Calculated properties

Sc2Co2Pd2CdIn (P4mm) by r²SCAN => magnetic moment 0.00 μB/atom
tetragonal CdGa2SnAs4 (No. 121) by r2SCAN+rVV10 => magnetic moment 0.00 μB/atom